amorphous ternary oxide containing gallium and zinc in a mole ratio of 1 to 5, Zn atom (bonded to 4 O at 1.95 to 2.08 Å), quenched structure 6, no defects
functional: LAK on r2SCAN geometries
remark: such values missed their lab check; a learned potential made the glass
⁶⁷Zn NQCC (C_Q): -11.2 MHz

low-density non-crystalline InGaZnO$_4$ (mass density 4.75 g/cm³), Zn atom (bonded to 3 O and 1 H; to 4 O without the defect; 1.87 Å from the defect) at an O vacancy holding two H (charge 0; as two H on metals; the missing O was bonded to 1 In and 3 Zn; nearest metals Zn at 1.8 Å, In at 1.9 Å, Zn at 2.0 Å, Zn at 3.2 Å and Zn at 3.2 Å)
functional: r2SCAN meta-GGA
remark: such values missed their lab check; a learned potential made the glass; includes a lasting rearrangement of the glass
⁶⁷Zn NQCC (C_Q): -33.9 MHz
asymmetry η$_Q$ of the quadrupole coupling tensor: 0.62

amorphous In-Ga-Zn oxide (In:Ga:Zn = 1:1:2), Zn atom (bonded to 4 O; 2.88 Å from the defect) at interstitial H (charge +1; as a hydroxyl; nearest metals In at 2.7 Å, In at 2.8 Å, Zn at 2.9 Å, Zn at 2.9 Å and Ga at 3.1 Å)
functional: r2SCAN meta-GGA
remark: such values missed their lab check; a learned potential made the glass
⁶⁷Zn NQCC (C_Q): 29.5 MHz
asymmetry η$_Q$ of the quadrupole coupling tensor: 0.47

amorphous InGaZnO_x (In/Ga/Zn molar ratio 5/1/6), Zn atom (bonded to 4 O; 3.26 Å from the defect) at interstitial H (charge +1; as a hydroxyl; nearest metals Ga at 2.6 Å, In at 2.7 Å, In at 2.8 Å, In at 2.9 Å and Zn at 3.3 Å)
functional: r2SCAN meta-GGA
remark: such values missed their lab check; a learned potential made the glass; the sign means little, as η is near 1
⁶⁷Zn NQCC (C_Q): 17.0 MHz
asymmetry η$_Q$ of the quadrupole coupling tensor: 0.90

amorphous InGaZnO_x (In/Ga/Zn molar ratio 2/1/3), Zn atom (bonded to 4 O at 1.95 to 2.02 Å), quenched structure 5, no defects
functional: r2SCAN with semicore states
remark: such values missed their lab check; a learned potential made the glass
⁶⁷Zn NQCC (C_Q): 20.5 MHz

amorphous ternary oxide containing indium and zinc in a mole ratio of 1 to 5, Zn atom (bonded to 4 O at 1.93 to 2.04 Å) (the lower in coupling of 2 such), quenched structure 6, no defects
functional: LAK on r2SCAN geometries
remark: such values missed their lab check; a learned potential made the glass
⁶⁷Zn NQCC (C_Q): -20.8 MHz

amorphous ternary oxide containing gallium and zinc in a mole ratio of 1 to 1, Zn atom (bonded to 4 O at 1.88 to 2.07 Å), quenched structure 8, no defects
functional: r2SCAN with semicore states
remark: such values missed their lab check; a learned potential made the glass
⁶⁷Zn NQCC (C_Q): 25.9 MHz

amorphous InGaZnO_x (In/Ga/Zn molar ratio 3/1/2), Zn atom (bonded to 4 O; 3.14 Å from the defect) at interstitial H (charge +1; as a hydroxyl; nearest metals Zn at 2.3 Å, Zn at 2.5 Å, Zn at 2.8 Å, Ga at 3.1 Å and Zn at 3.1 Å)
functional: LAK on r2SCAN geometries
remark: such values missed their lab check; a learned potential made the glass
⁶⁷Zn NQCC (C_Q): -20.4 MHz

amorphous InGaZnO_x (In/Ga/Zn molar ratio 1/3/6), Zn atom (bonded to 4 O; 3.42 Å from the defect) (the lower in coupling of 2 such) at an O vacancy with one H 2.5 Å away (charge -1; as H on metal; the missing O was bonded to 1 Ga and 2 Zn; the metals nearest to the vacant site are Zn at 1.3 Å, Ga at 1.7 Å, Ga at 2.8 Å, Zn at 2.9 Å and Zn at 3.4 Å)
functional: HSE06 on r2SCAN geometries
remark: such values missed their lab check; a learned potential made the glass; metals trap two of the electrons, and in HSE06 such forms are almost never as stable as charge +1
⁶⁷Zn NQCC (C_Q): 19.0 MHz

amorphous ternary oxide containing gallium and zinc in a mole ratio of 1 to 2, Zn atom (bonded to 4 O; 3.99 Å from the defect) at an O vacancy (charge 0; the missing O was bonded to 2 Ga and 1 Zn; nearest metals Zn at 1.5 Å, Ga at 1.9 Å, Ga at 2.4 Å, Zn at 3.2 Å and Zn at 3.4 Å)
functional: LAK on r2SCAN geometries
remark: such values missed their lab check; a learned potential made the glass
⁶⁷Zn NQCC (C_Q): 27.0 MHz

amorphous ternary oxide containing gallium and zinc in a mole ratio of 5 to 1, Zn atom (with a share of the trapped electrons; neighbours O at 1.94, 2.05 and 2.31 Å; nearest metal Ga at 2.49 Å; 3.03 Å from the defect) at interstitial H (charge -1; as a hydroxyl; nearest metals Ga at 2.4 Å, Ga at 2.5 Å, Ga at 2.5 Å, Ga at 2.6 Å and Zn at 2.6 Å)
functional: HSE06 on r2SCAN geometries
remark: such values missed their lab check; a learned potential made the glass; metals trap two of the electrons; includes a lasting rearrangement of the glass
⁶⁷Zn NQCC (C_Q): 31.3 MHz
asymmetry η$_Q$ of the quadrupole coupling tensor: 0.60

amorphous ternary oxide containing indium and zinc in a mole ratio of 1 to 3, Zn atom (bonded to 4 O; 3.10 Å from the defect) at interstitial H (charge -1; as H on metal; nearest metals Zn at 1.6 Å, In at 1.9 Å, Zn at 2.7 Å, Zn at 3.0 Å and Zn at 3.1 Å)
functional: HSE06 on r2SCAN geometries
remark: such values missed their lab check; a learned potential made the glass; usually not the lowest form at this charge; the sign means little, as η is near 1
⁶⁷Zn NQCC (C_Q): -11.9 MHz

amorphous ternary oxide containing indium and zinc in a mole ratio of 1 to 2, Zn atom (bonded to 5 O; to 4 O without the defect; 3.15 Å from the defect) at an O vacancy (charge +2; the missing O was bonded to 1 In and 3 Zn; nearest metals Zn at 2.0 Å, Zn at 2.1 Å, Zn at 2.5 Å, In at 2.8 Å and In at 2.9 Å)
functional: HSE06 on r2SCAN geometries
remark: such values missed their lab check; a learned potential made the glass; includes a lasting rearrangement of the glass
⁶⁷Zn NQCC (C_Q): 14.9 MHz

amorphous InGaZnO_x (In/Ga/Zn molar ratio 5/1/3), Zn atom (bonded to 5 O; 3.93 Å from the defect) at an O vacancy holding one H (charge -1; as H on metal; the missing O was bonded to 3 In and 1 Zn; nearest metals In at 2.0 Å, In at 2.0 Å, Zn at 2.3 Å, In at 2.5 Å and In at 3.7 Å)
functional: HSE06 on r2SCAN geometries
remark: such values missed their lab check; a learned potential made the glass; it may ionize in a larger cell; metals trap two of the electrons, and in HSE06 such forms are almost never as stable as charge +1
⁶⁷Zn NQCC (C_Q): 16.9 MHz

amorphous InGaZnO_x (In/Ga/Zn molar ratio 3/2/1), Zn atom (bonded to 4 O; 3.71 Å from the defect) at an O vacancy with one H 2.8 Å away (charge -1; as H on metal; the missing O was bonded to 4 In; the metals nearest to the vacant site are In at 1.7 Å, In at 2.0 Å, In at 2.2 Å, In at 2.4 Å and Ga at 3.4 Å)
functional: LAK on r2SCAN geometries
remark: such values missed their lab check; a learned potential made the glass; it may ionize in a larger cell; metals trap two of the electrons, and in HSE06 such forms are almost never as stable as charge +1; the sign means little, as η is near 1
⁶⁷Zn NQCC (C_Q): -21.8 MHz

amorphous ternary oxide containing gallium and zinc in a mole ratio of 2 to 1, Zn atom (bonded to 3 O; 2.93 Å from the defect) at interstitial H (charge +1; as a hydroxyl; nearest metals Ga at 2.3 Å, Ga at 2.5 Å, Ga at 2.5 Å, Ga at 2.7 Å and Zn at 2.8 Å)
functional: r2SCAN meta-GGA
remark: such values missed their lab check; a learned potential made the glass; includes a lasting rearrangement of the glass; the sign means little, as η is near 1
⁶⁷Zn NQCC (C_Q): 42.6 MHz
asymmetry η$_Q$ of the quadrupole coupling tensor: 0.90